Relaxed structures from a DFT study of Ta at the Σ9 (221)[1-10] symmetric tilt grain boundary in fcc Rh

They can include metastable forms and reference structures, such as a clean host or a free molecule. Learned potentials proposed many of the starting structures, and made any amorphous part.

A periodic cell (Rh151Ta), relaxed in r2SCAN with the first 24 atoms held:
152
Lattice="5.3749 8.0623 0 -5.3749 8.0623 0 0 0 24.6096" pbc="T T T"
Rh 0.672 2.05 0.546
Rh -2.016 10.112 0.546
Rh 0.672 10.112 0.546
Rh 3.359 10.112 0.546
Rh -0.672 4.211 1.101
Rh 2.016 4.21 1.101
Rh -0.672 12.273 1.101
Rh 2.016 12.273 1.101
Rh -2.016 6.545 1.684
Rh 0.672 6.545 1.684
Rh 3.359 6.545 1.684
Rh 0.672 14.607 1.684
Rh -0.672 2.514 22.925
Rh -3.359 10.576 22.925
Rh -0.672 10.576 22.925
Rh 2.016 10.576 22.925
Rh -4.703 8.241 23.508
Rh -2.016 8.241 23.508
Rh 0.672 8.241 23.508
Rh 3.359 8.241 23.508
Rh -3.359 6.081 24.064
Rh -0.672 6.081 24.064
Rh 2.016 6.081 24.064
Rh -0.672 14.143 24.064
Rh -3.361 8.725 2.358
Rh -0.673 8.727 2.363
Rh 2.016 8.726 2.357
Rh 4.702 8.729 2.366
Rh 0.67 2.921 3.009
Rh -2.018 10.98 3.011
Rh 0.673 10.98 3.01
Rh 3.36 10.983 3.009
Rh -3.361 5.166 3.612
Rh -0.672 5.166 3.611
Rh 2.017 5.166 3.612
Rh -0.673 13.225 3.586
Rh -4.706 7.389 4.247
Rh -2.018 7.389 4.248
Rh 0.672 7.388 4.248
Rh 3.359 7.389 4.247
Rh -0.673 1.563 4.904
Rh -3.35 9.637 4.878
Rh -0.673 9.63 4.906
Rh 2.004 9.637 4.878
Rh -2.019 3.82 5.521
Rh 0.675 3.82 5.521
Rh -2.012 11.887 5.519
Rh 0.669 11.886 5.518
Rh -3.365 6.044 6.154
Rh -0.672 6.043 6.158
Rh 2.02 6.043 6.153
Rh -0.672 14.115 6.157
Rh -4.709 8.262 6.791
Rh -2.018 8.261 6.785
Rh 0.673 8.261 6.785
Rh 3.363 8.262 6.791
Rh -0.672 2.461 7.402
Rh -3.37 10.497 7.392
Rh -0.672 10.52 7.401
Rh 2.026 10.497 7.392
Rh -2.02 4.7 8.059
Rh 0.677 4.699 8.059
Rh -2.009 12.771 8.054
Rh 0.666 12.77 8.054
Rh -3.364 6.926 8.696
Rh -0.672 6.924 8.701
Rh 2.019 6.925 8.695
Ta -0.673 14.97 8.776
Rh 0.67 1.114 9.291
Rh -2.019 9.174 9.29
Rh 0.676 9.174 9.29
Rh 3.361 9.178 9.292
Rh -0.672 3.37 9.932
Rh 2.022 3.378 9.941
Rh -0.672 11.422 9.933
Rh 2.007 11.441 9.941
Rh -2.013 5.546 10.633
Rh 0.667 5.545 10.634
Rh 3.355 5.522 10.64
Rh 0.674 13.585 10.64
Rh -3.364 7.894 11.208
Rh -0.672 7.889 11.195
Rh 2.02 7.894 11.207
Rh 4.703 7.883 11.234
Rh 0.669 1.999 11.762
Rh -2.019 10.051 11.758
Rh 0.671 10.052 11.757
Rh 3.358 10.062 11.762
Rh -3.36 6.037 12.864
Rh -0.675 6.034 12.858
Rh 2.009 6.037 12.864
Rh -0.675 14.074 12.868
Rh -2.016 3.873 13.406
Rh 0.669 3.873 13.406
Rh -2.02 11.925 13.409
Rh 0.672 11.924 13.409
Rh -0.677 1.539 13.998
Rh -3.365 9.588 13.988
Rh -0.676 9.59 13.987
Rh 2.012 9.588 13.988
Rh -4.708 7.407 14.675
Rh -2.018 7.408 14.68
Rh 0.67 7.409 14.68
Rh 3.36 7.407 14.675
Rh -3.361 5.153 15.323
Rh -0.673 5.155 15.321
Rh 2.015 5.153 15.322
Rh -0.673 13.212 15.326
Rh 0.671 2.908 15.92
Rh -2.018 10.966 15.92
Rh 0.67 10.966 15.92
Rh 3.356 10.97 15.92
Rh -3.361 8.744 16.554
Rh -0.673 8.743 16.552
Rh 2.015 8.744 16.554
Rh 4.702 8.746 16.554
Rh -2.017 6.502 17.213
Rh 0.671 6.502 17.213
Rh 3.359 6.503 17.213
Rh 0.671 14.565 17.213
Rh -0.675 4.241 17.826
Rh 2.013 4.241 17.826
Rh -0.675 12.302 17.827
Rh 2.013 12.303 17.827
Rh 0.67 2.022 18.46
Rh -2.018 10.084 18.46
Rh 0.671 10.084 18.46
Rh 3.358 10.085 18.46
Rh -3.36 7.865 19.093
Rh -0.672 7.866 19.094
Rh 2.016 7.865 19.093
Rh 4.703 7.865 19.093
Rh -2.018 5.603 19.707
Rh 0.67 5.603 19.707
Rh 3.357 5.603 19.707
Rh 0.669 13.666 19.707
Rh -0.674 3.364 20.367
Rh 2.013 3.364 20.368
Rh -0.674 11.425 20.366
Rh 2.014 11.425 20.368
Rh 0.67 1.138 20.999
Rh -2.017 9.201 20.999
Rh 0.67 9.201 20.999
Rh 3.358 9.2 20.999
Rh -3.361 6.952 21.597
Rh -0.673 6.953 21.598
Rh 2.014 6.952 21.597
Rh -0.673 15.015 21.598
Rh -2.017 4.701 22.247
Rh 0.671 4.702 22.246
Rh -2.016 12.764 22.247
Rh 0.67 12.764 22.247

A periodic cell (Rh151Ta), relaxed in r2SCAN with the first 24 atoms held:
152
Lattice="5.3749 8.0623 0 -5.3749 8.0623 0 0 0 24.6096" pbc="T T T"
Rh 0.672 2.05 0.546
Rh -2.016 10.112 0.546
Rh 0.672 10.112 0.546
Rh 3.359 10.112 0.546
Rh -0.672 4.211 1.101
Rh 2.016 4.21 1.101
Rh -0.672 12.273 1.101
Rh 2.016 12.273 1.101
Rh -2.016 6.545 1.684
Rh 0.672 6.545 1.684
Rh 3.359 6.545 1.684
Rh 0.672 14.607 1.684
Rh -0.672 2.514 22.925
Rh -3.359 10.576 22.925
Rh -0.672 10.576 22.925
Rh 2.016 10.576 22.925
Rh -4.703 8.241 23.508
Rh -2.016 8.241 23.508
Rh 0.672 8.241 23.508
Rh 3.359 8.241 23.508
Rh -3.359 6.081 24.064
Rh -0.672 6.081 24.064
Rh 2.016 6.081 24.064
Rh -0.672 14.143 24.064
Rh -3.361 8.73 2.359
Rh -0.673 8.729 2.361
Rh 2.015 8.73 2.358
Rh 4.702 8.729 2.363
Rh 0.671 2.92 3.011
Rh -2.017 10.98 3.009
Rh 0.672 10.98 3.009
Rh 3.359 10.982 3.011
Rh -3.359 5.168 3.604
Rh -0.672 5.169 3.608
Rh 2.014 5.168 3.604
Rh -0.672 13.226 3.611
Rh -4.704 7.393 4.243
Rh -2.018 7.393 4.243
Rh 0.671 7.393 4.243
Rh 3.358 7.393 4.243
Rh -0.673 1.568 4.907
Rh -3.362 9.629 4.896
Rh -0.673 9.631 4.9
Rh 2.017 9.63 4.895
Rh -2.014 3.83 5.514
Rh 0.672 3.831 5.513
Rh -2.017 11.891 5.514
Rh 0.674 11.892 5.513
Rh -3.363 6.055 6.148
Rh -0.672 6.054 6.149
Rh 2.018 6.055 6.148
Rh -0.672 14.11 6.129
Rh -4.709 8.269 6.793
Rh -2.019 8.274 6.782
Rh 0.673 8.273 6.782
Rh 3.362 8.269 6.793
Rh -0.671 2.466 7.401
Rh -3.349 10.541 7.378
Rh -0.671 10.538 7.397
Rh 2.006 10.542 7.378
Rh -2.009 12.788 8.049
Rh 0.667 12.787 8.049
Rh -2.018 4.712 8.051
Rh 0.676 4.712 8.051
Rh -3.361 6.936 8.694
Rh -0.672 6.933 8.703
Rh 2.017 6.936 8.693
Rh -0.672 15.006 8.759
Rh 0.661 1.112 9.304
Rh -2.016 9.18 9.281
Rh 0.674 9.179 9.281
Rh 3.371 9.175 9.304
Rh -0.672 3.372 9.93
Rh 2.022 3.359 9.902
Rh -0.672 11.437 9.93
Rh 2.008 11.421 9.901
Rh -2.021 5.548 10.624
Rh 0.675 5.548 10.625
Rh 3.349 5.56 10.62
Rh 0.679 13.621 10.62
Rh -3.358 7.878 11.186
Rh -0.671 7.897 11.226
Rh 2.016 7.877 11.185
Ta 4.704 7.969 11.354
Rh -2.015 10.056 11.743
Rh 0.67 10.056 11.743
Rh 0.701 2.05 11.757
Rh 3.327 10.112 11.756
Rh -3.37 6 12.855
Rh -0.676 6.007 12.856
Rh 2.018 6 12.855
Rh -0.676 14.03 12.853
Rh -2.009 3.87 13.449
Rh 0.661 3.87 13.45
Rh -2.029 11.882 13.429
Rh 0.681 11.882 13.429
Rh -0.676 1.515 13.959
Rh -3.364 9.576 13.988
Rh -0.676 9.563 13.971
Rh 2.013 9.576 13.989
Rh -4.71 7.395 14.655
Rh -2.022 7.39 14.673
Rh 0.675 7.39 14.672
Rh 3.362 7.394 14.655
Rh -3.368 5.143 15.329
Rh 2.022 5.143 15.329
Rh -0.673 5.159 15.346
Rh -0.673 13.192 15.335
Rh 0.671 2.893 15.926
Rh -2.017 10.947 15.923
Rh 0.669 10.947 15.923
Rh 3.357 10.956 15.926
Rh 4.702 8.735 16.541
Rh -3.363 8.73 16.553
Rh -0.673 8.728 16.552
Rh 2.017 8.73 16.553
Rh -2.019 6.494 17.216
Rh 0.673 6.494 17.215
Rh 3.361 6.497 17.21
Rh 0.668 14.559 17.21
Rh -0.675 4.232 17.832
Rh 2.015 4.232 17.83
Rh -0.675 12.293 17.829
Rh 2.01 12.294 17.829
Rh 0.67 2.013 18.46
Rh -2.018 10.073 18.461
Rh 0.67 10.073 18.461
Rh 3.358 10.075 18.46
Rh -3.361 7.859 19.095
Rh -0.672 7.859 19.096
Rh 2.017 7.859 19.095
Rh 4.703 7.86 19.092
Rh -2.019 5.597 19.709
Rh 0.67 5.598 19.709
Rh 3.357 5.598 19.706
Rh 0.669 13.66 19.706
Rh -0.674 3.358 20.368
Rh 2.013 3.357 20.368
Rh -0.674 11.42 20.364
Rh 2.013 11.42 20.368
Rh 0.67 1.135 21.002
Rh -2.017 9.196 21.001
Rh 0.671 9.196 21.001
Rh 3.358 9.197 21.002
Rh -3.361 6.949 21.597
Rh -0.673 6.949 21.598
Rh 2.014 6.949 21.597
Rh -0.674 15.012 21.596
Rh -2.017 4.699 22.247
Rh 0.67 4.699 22.247
Rh -2.017 12.761 22.245
Rh 0.67 12.761 22.245

A periodic cell (Rh151Ta), relaxed in r2SCAN with the first 24 atoms held:
152
Lattice="5.3749 8.0623 0 -5.3749 8.0623 0 0 0 24.6096" pbc="T T T"
Rh 0.672 2.05 0.546
Rh -2.016 10.112 0.546
Rh 0.672 10.112 0.546
Rh 3.359 10.112 0.546
Rh -0.672 4.211 1.101
Rh 2.016 4.21 1.101
Rh -0.672 12.273 1.101
Rh 2.016 12.273 1.101
Rh -2.016 6.545 1.684
Rh 0.672 6.545 1.684
Rh 3.359 6.545 1.684
Rh 0.672 14.607 1.684
Rh -0.672 2.514 22.925
Rh -3.359 10.576 22.925
Rh -0.672 10.576 22.925
Rh 2.016 10.576 22.925
Rh -4.703 8.241 23.508
Rh -2.016 8.241 23.508
Rh 0.672 8.241 23.508
Rh 3.359 8.241 23.508
Rh -3.359 6.081 24.064
Rh -0.672 6.081 24.064
Rh 2.016 6.081 24.064
Rh -0.672 14.143 24.064
Rh -3.361 8.728 2.365
Rh -0.673 8.725 2.369
Rh 2.015 8.729 2.364
Rh 4.702 8.729 2.365
Rh 0.671 2.919 3.013
Rh -2.016 10.982 3.011
Rh 0.671 10.982 3.011
Rh 3.358 10.981 3.012
Rh -3.361 5.161 3.605
Rh -0.672 5.162 3.61
Rh 2.017 5.162 3.605
Rh -0.672 13.226 3.615
Rh -4.706 7.387 4.245
Rh -2.02 7.384 4.246
Rh 0.673 7.385 4.245
Rh 3.359 7.387 4.245
Rh -0.673 1.565 4.904
Rh -3.357 9.629 4.905
Rh -0.673 9.617 4.872
Rh 2.011 9.63 4.905
Rh -2.016 3.824 5.521
Rh 0.675 3.823 5.521
Rh -2.013 11.884 5.523
Rh 0.671 11.884 5.524
Rh -3.348 6.052 6.133
Rh 2.003 6.052 6.133
Rh -0.672 6.045 6.158
Rh -0.672 14.103 6.154
Rh -4.7 8.258 6.787
Rh -2.011 8.27 6.787
Rh 0.665 8.27 6.786
Rh 3.354 8.259 6.788
Rh -0.67 2.457 7.407
Rh -3.357 10.519 7.404
Rh -0.671 10.537 7.422
Rh 2.015 10.519 7.404
Rh -2.017 4.694 8.059
Rh 0.675 4.694 8.059
Rh -2.01 12.751 8.072
Rh 0.668 12.751 8.072
Rh -3.364 6.902 8.686
Rh -0.672 6.912 8.694
Rh 2.02 6.901 8.687
Rh -0.672 14.98 8.696
Rh 0.675 1.1 9.292
Rh -2.005 9.182 9.29
Rh 0.663 9.181 9.29
Rh 3.357 9.162 9.292
Rh 2.004 3.345 9.943
Rh -0.672 3.353 9.945
Rh 2.026 11.409 9.943
Ta -0.673 11.44 10.021
Rh -2.02 5.533 10.623
Rh 0.676 5.534 10.623
Rh 3.362 5.55 10.63
Rh 0.667 13.611 10.628
Rh -3.356 7.883 11.185
Rh -0.672 7.861 11.181
Rh 2.012 7.883 11.186
Rh 4.703 7.884 11.196
Rh 0.673 1.967 11.769
Rh -2.006 9.983 11.789
Rh 0.659 9.985 11.789
Rh 3.355 10.031 11.769
Rh -3.354 6.035 12.853
Rh -0.675 6.024 12.852
Rh 2.004 6.035 12.854
Rh -0.675 14.103 12.864
Rh -2.019 3.866 13.397
Rh 0.671 3.865 13.398
Rh -2.011 11.936 13.378
Rh 0.664 11.936 13.379
Rh -0.676 1.536 13.999
Rh -3.372 9.612 14.025
Rh -0.676 9.601 14.017
Rh 2.02 9.611 14.024
Rh -4.703 7.41 14.673
Rh -2.017 7.411 14.673
Rh 0.67 7.41 14.673
Rh 3.356 7.41 14.674
Rh -3.362 5.156 15.314
Rh -0.674 5.156 15.318
Rh 2.016 5.154 15.314
Rh -0.673 13.217 15.316
Rh 0.668 2.915 15.924
Rh -2.017 10.977 15.918
Rh 0.67 10.977 15.918
Rh 3.36 10.976 15.925
Rh -3.361 8.747 16.555
Rh -0.673 8.745 16.556
Rh 2.015 8.747 16.555
Rh 4.702 8.746 16.554
Rh -2.016 6.504 17.211
Rh 0.671 6.504 17.211
Rh 3.358 6.503 17.211
Rh 0.671 14.566 17.211
Rh -0.675 4.245 17.826
Rh 2.013 4.246 17.826
Rh -0.675 12.308 17.826
Rh 2.012 12.308 17.826
Rh 0.67 2.025 18.461
Rh -2.017 10.088 18.461
Rh 0.67 10.088 18.46
Rh 3.357 10.088 18.461
Rh -3.36 7.867 19.092
Rh -0.672 7.866 19.092
Rh 2.016 7.867 19.092
Rh 4.703 7.867 19.093
Rh -2.018 5.607 19.707
Rh 0.67 5.607 19.708
Rh 3.357 5.606 19.707
Rh 0.67 13.669 19.707
Rh -0.674 3.366 20.367
Rh 2.013 3.366 20.367
Rh -0.674 11.428 20.367
Rh 2.013 11.428 20.367
Rh 0.67 1.14 20.999
Rh -2.017 9.201 20.998
Rh 0.671 9.201 20.998
Rh 3.358 9.202 20.999
Rh -3.361 6.954 21.599
Rh -0.673 6.954 21.598
Rh 2.014 6.954 21.599
Rh -0.673 15.016 21.598
Rh -2.017 4.702 22.246
Rh 0.67 4.702 22.246
Rh -2.017 12.765 22.246
Rh 0.67 12.764 22.246

A periodic cell (Rh151Ta), relaxed in r2SCAN with the first 24 atoms held:
152
Lattice="5.3749 8.0623 0 -5.3749 8.0623 0 0 0 24.6096" pbc="T T T"
Rh 0.672 2.05 0.546
Rh -2.016 10.112 0.546
Rh 0.672 10.112 0.546
Rh 3.359 10.112 0.546
Rh -0.672 4.211 1.101
Rh 2.016 4.21 1.101
Rh -0.672 12.273 1.101
Rh 2.016 12.273 1.101
Rh -2.016 6.545 1.684
Rh 0.672 6.545 1.684
Rh 3.359 6.545 1.684
Rh 0.672 14.607 1.684
Rh -0.672 2.514 22.925
Rh -3.359 10.576 22.925
Rh -0.672 10.576 22.925
Rh 2.016 10.576 22.925
Rh -4.703 8.241 23.508
Rh -2.016 8.241 23.508
Rh 0.672 8.241 23.508
Rh 3.359 8.241 23.508
Rh -3.359 6.081 24.064
Rh -0.672 6.081 24.064
Rh 2.016 6.081 24.064
Rh -0.672 14.143 24.064
Rh -3.362 8.731 2.361
Rh -0.672 8.732 2.361
Rh 2.014 8.731 2.365
Rh 4.702 8.731 2.365
Rh 0.671 2.92 3.008
Rh -2.016 10.983 3.015
Rh 0.671 10.983 3.008
Rh 3.359 10.984 3.012
Rh -3.361 5.17 3.608
Rh -0.672 5.17 3.607
Rh 2.017 5.17 3.607
Rh -0.675 13.234 3.606
Rh -4.704 7.396 4.248
Rh -2.018 7.387 4.221
Rh 0.668 7.396 4.248
Rh 3.357 7.394 4.247
Rh -0.671 1.574 4.904
Rh -3.36 9.637 4.899
Rh -0.674 9.637 4.9
Rh 2.013 9.636 4.904
Rh -2.015 3.838 5.519
Rh 0.658 3.846 5.495
Rh -2.016 11.894 5.518
Rh 0.686 11.909 5.495
Rh -3.358 6.056 6.154
Rh -0.675 6.055 6.153
Rh 2.012 6.051 6.156
Rh -0.67 14.113 6.156
Rh -4.703 8.275 6.786
Rh -2.017 8.283 6.791
Rh 0.668 8.275 6.787
Rh 3.358 8.276 6.789
Rh -0.672 2.472 7.397
Rh -3.358 10.529 7.406
Rh -0.674 10.53 7.406
Rh 2.015 10.534 7.396
Rh 0.686 4.686 8.047
Rh 0.657 12.748 8.047
Rh -2.016 4.713 8.06
Rh -2.017 12.773 8.061
Rh -3.361 6.94 8.697
Rh -0.672 6.939 8.696
Rh 2.012 6.934 8.701
Rh -0.671 14.995 8.702
Rh 0.678 1.124 9.298
Ta -2.016 9.157 9.319
Rh 0.664 9.187 9.298
Rh 3.359 9.184 9.291
Rh -0.671 3.384 9.932
Rh 2.018 3.37 9.939
Rh -0.678 11.432 9.938
Rh 2.012 11.448 9.933
Rh -2.018 5.58 10.622
Rh 0.659 5.585 10.625
Rh 3.357 5.56 10.624
Rh 0.68 13.648 10.625
Rh -3.389 7.901 11.237
Rh -0.645 7.901 11.236
Rh 2.023 7.903 11.213
Rh 4.692 7.902 11.213
Rh 3.356 10.063 11.749
Rh 0.669 2.002 11.76
Rh -2.018 10.046 11.793
Rh 0.668 10.066 11.76
Rh -3.355 5.984 12.862
Rh -0.685 5.985 12.863
Rh 2.006 6.014 12.853
Rh -0.672 14.076 12.853
Rh -2.019 3.832 13.426
Rh 0.674 3.85 13.422
Rh -2.018 11.933 13.426
Rh 0.665 11.912 13.423
Rh -0.68 1.508 13.983
Rh -3.371 9.571 13.998
Rh -0.671 9.571 13.998
Rh 2.014 9.569 13.982
Rh -4.704 7.385 14.673
Rh -2.018 7.385 14.674
Rh 0.667 7.386 14.672
Rh 3.356 7.389 14.674
Rh -3.362 5.135 15.329
Rh -0.674 5.135 15.329
Rh 2.013 5.143 15.327
Rh -0.674 13.206 15.328
Rh 0.67 2.89 15.923
Rh 3.357 10.949 15.924
Rh -2.018 10.953 15.916
Rh 0.669 10.952 15.923
Rh -3.36 8.729 16.553
Rh -0.675 8.729 16.553
Rh 2.013 8.729 16.552
Rh 4.703 8.729 16.552
Rh -2.017 6.49 17.215
Rh 0.67 6.492 17.215
Rh 3.358 6.492 17.216
Rh 0.671 14.554 17.215
Rh -0.676 4.229 17.829
Rh 2.012 4.23 17.827
Rh -0.676 12.292 17.827
Rh 2.012 12.291 17.829
Rh 0.67 2.011 18.461
Rh -2.018 10.074 18.461
Rh 0.67 10.074 18.461
Rh 3.357 10.072 18.46
Rh -3.36 7.856 19.095
Rh -0.673 7.856 19.095
Rh 2.015 7.856 19.094
Rh 4.702 7.856 19.094
Rh -2.018 5.595 19.708
Rh 0.669 5.595 19.707
Rh 3.356 5.596 19.708
Rh 0.669 13.658 19.707
Rh -0.675 3.356 20.368
Rh 2.013 3.357 20.367
Rh -0.675 11.419 20.367
Rh 2.013 11.418 20.368
Rh 0.67 1.133 21
Rh -2.017 9.195 21
Rh 0.67 9.195 21
Rh 3.357 9.195 21
Rh -3.361 6.948 21.598
Rh -0.674 6.948 21.598
Rh 2.014 6.948 21.598
Rh -0.674 15.011 21.598
Rh -2.017 4.699 22.248
Rh 0.67 4.698 22.246
Rh -2.017 12.761 22.247
Rh 0.67 12.76 22.246

A periodic cell (Rh151Ta), relaxed in r2SCAN with the first 24 atoms held:
152
Lattice="5.3749 8.0623 0 -5.3749 8.0623 0 0 0 24.6096" pbc="T T T"
Rh 0.672 2.05 0.546
Rh -2.016 10.112 0.546
Rh 0.672 10.112 0.546
Rh 3.359 10.112 0.546
Rh -0.672 4.211 1.101
Rh 2.016 4.21 1.101
Rh -0.672 12.273 1.101
Rh 2.016 12.273 1.101
Rh -2.016 6.545 1.684
Rh 0.672 6.545 1.684
Rh 3.359 6.545 1.684
Rh 0.672 14.607 1.684
Rh -0.672 2.514 22.925
Rh -3.359 10.576 22.925
Rh -0.672 10.576 22.925
Rh 2.016 10.576 22.925
Rh -4.703 8.241 23.508
Rh -2.016 8.241 23.508
Rh 0.672 8.241 23.508
Rh 3.359 8.241 23.508
Rh -3.359 6.081 24.064
Rh -0.672 6.081 24.064
Rh 2.016 6.081 24.064
Rh -0.672 14.143 24.064
Rh -3.361 8.727 2.359
Rh -0.671 8.727 2.358
Rh 2.016 8.728 2.363
Rh 4.701 8.728 2.362
Rh 0.67 2.919 3.011
Rh -2.016 10.974 3.014
Rh 0.672 10.981 3.011
Rh 3.358 10.983 3.011
Rh -3.36 5.166 3.608
Rh -0.672 5.166 3.608
Rh 2.014 5.167 3.606
Rh -0.671 13.229 3.606
Rh -4.706 7.388 4.242
Rh -2.017 7.388 4.242
Rh 0.671 7.388 4.241
Rh 3.358 7.388 4.252
Rh -0.676 1.566 4.901
Rh -3.361 9.627 4.895
Rh -0.673 9.627 4.895
Rh 2.018 9.628 4.901
Rh -2.015 3.826 5.517
Rh 0.673 3.826 5.518
Rh -2.015 11.885 5.489
Rh 0.672 11.889 5.518
Rh -3.361 6.049 6.151
Rh -0.67 6.049 6.151
Rh 2.014 6.05 6.154
Rh -0.671 14.113 6.154
Rh -4.691 8.279 6.761
Rh -2.016 8.27 6.785
Rh 0.657 8.28 6.761
Rh 3.358 8.261 6.794
Rh -0.668 2.459 7.401
Rh -3.356 10.524 7.396
Rh -0.675 10.523 7.395
Rh 2.013 10.522 7.402
Rh -2.015 12.777 8.043
Rh -2.014 4.709 8.058
Rh 0.676 4.705 8.053
Rh 0.669 12.767 8.053
Rh -3.36 6.926 8.694
Rh -0.671 6.926 8.695
Rh 2.025 6.908 8.743
Rh -0.681 14.97 8.743
Rh 0.656 1.079 9.283
Rh 0.687 9.141 9.284
Rh -2.016 9.174 9.291
Rh 3.359 9.171 9.29
Rh -0.67 3.364 9.928
Rh 2.007 3.371 9.924
Rh -0.663 11.433 9.923
Rh 2.013 11.428 9.929
Rh -2.016 5.548 10.628
Rh 0.662 5.545 10.63
Ta 3.358 5.508 10.642
Rh 0.68 13.607 10.63
Rh -3.362 7.904 11.207
Rh -0.669 7.903 11.207
Rh 2.023 7.916 11.226
Rh 4.697 7.914 11.222
Rh 0.678 2.016 11.754
Rh -2.017 10.069 11.752
Rh 0.661 10.079 11.754
Rh 3.358 10.078 11.753
Rh -3.364 6.026 12.856
Rh -0.673 6.026 12.856
Rh 2.002 6.004 12.86
Rh -0.665 14.067 12.86
Rh -2.018 3.869 13.41
Rh 0.666 3.86 13.42
Rh -2.018 11.926 13.411
Rh 0.673 11.924 13.419
Rh -0.676 1.515 13.982
Rh -3.359 9.589 13.982
Rh -0.679 9.588 13.982
Rh 2.013 9.577 13.981
Rh -4.693 7.415 14.687
Rh -2.017 7.406 14.674
Rh 0.659 7.415 14.687
Rh 3.357 7.396 14.667
Rh 2.018 5.147 15.326
Rh -3.363 5.153 15.321
Rh -0.671 5.152 15.321
Rh -0.677 13.209 15.327
Rh 0.669 2.9 15.92
Rh -2.017 10.957 15.93
Rh 0.671 10.962 15.919
Rh 3.357 10.963 15.915
Rh -3.361 8.74 16.556
Rh -0.672 8.741 16.556
Rh 2.017 8.74 16.553
Rh 4.7 8.74 16.553
Rh -2.017 6.499 17.214
Rh 0.671 6.499 17.215
Rh 3.358 6.498 17.21
Rh 0.671 14.562 17.215
Rh -0.675 4.237 17.825
Rh 2.012 4.236 17.829
Rh -0.674 12.298 17.829
Rh 2.012 12.3 17.825
Rh 0.67 2.019 18.461
Rh -2.017 10.078 18.46
Rh 0.671 10.082 18.462
Rh 3.358 10.082 18.46
Rh -3.361 7.862 19.096
Rh -0.671 7.862 19.095
Rh 2.015 7.862 19.093
Rh 4.702 7.862 19.093
Rh -2.018 5.601 19.707
Rh 0.669 5.601 19.708
Rh 3.357 5.599 19.706
Rh 0.67 13.663 19.708
Rh -0.674 3.362 20.367
Rh 2.012 3.361 20.369
Rh -0.673 11.423 20.369
Rh 2.013 11.424 20.367
Rh 0.669 1.137 21.001
Rh -2.017 9.199 20.998
Rh 0.671 9.199 21.001
Rh 3.358 9.199 20.998
Rh -3.361 6.951 21.598
Rh -0.674 6.951 21.598
Rh 2.014 6.951 21.597
Rh -0.673 15.013 21.597
Rh -2.017 4.7 22.247
Rh 0.67 4.701 22.247
Rh -2.017 12.763 22.246
Rh 0.671 12.763 22.247
